DFT results

When the reaction GaCl3 → GaCl2* + Cl* on amorphous Al2O3 surface with an OH density of 7.2 nm⁻² (cell footprint 1.11 nm², gas pressure set to 10 Pa) is calculated with transition-state theory on r²SCAN+rVV10 (remark: this method missed its lab check on sticking probabilities; a higher saddle may lie on the way; includes a surface proton's move; one patch of a glass that a learned potential made; other bonds change too; the slab has a lower form), the log10 A (s⁻¹), reaction from the adsorbed state, 250 °C is 11.8 and the log10 of the first-order rate constant for reaction of the adsorbed species, in s⁻¹, at 250 °C is 7.6.

When the reaction HfCp(NMe2)3 → Hf(C5H5)(NMe2)2* + NMe2* (HfCp(NMe2)3 = (cyclopentadienyl)tris(dimethylamido)hafnium) at a full inhibitor layer of acetylacetone (enol) (bound by Hacac → C5H7O2* + ½ H2; 2.5 per nm²), less one molecule per cell, on clean (0001) surface of ruthenium (cell footprint 1.57 nm², gas pressure set to 10 Pa) is calculated with transition-state theory on r²SCAN+rVV10 (remark: not checked against measurements; from a constrained structure, not a true saddle; with estimated vibrations), the log10 A (s⁻¹), reaction from the adsorbed state, 250 °C is 8.4 and the log10 of the first-order rate constant for reaction of the adsorbed species, in s⁻¹, at 250 °C is -6.5.